* OH-terminated m-HfO$_2$($\bar{1}$11) (terminal OH: 2.3 nm⁻², bridging OH: 2.3 nm⁻²), surface O atom (bonded to 2 Hf, and to C of the adsorbate; 0.8 Å below the adsorbate-free surface's top heavy atom) beside intact adsorbed C2H2, coverage 0.76 per nm²: r2SCAN+rVV10 (remark: a bond of the surface opens) min. O-Hf bond distance 2.15 Å, d$_{max}$(O–Hf) 2.19 Å, length of the O-C bond to the adsorbed species 1.41 Å